DFT results

We ran DFT-r2SCAN on amorphous tin magnesium gallium oxide (Sn₀.₇₁Mg₀.₂₂Ga₀.₀₇O₁.₇₄₅) (remark: a learned potential made the glass) and found that its static dielectric constant is 14.472.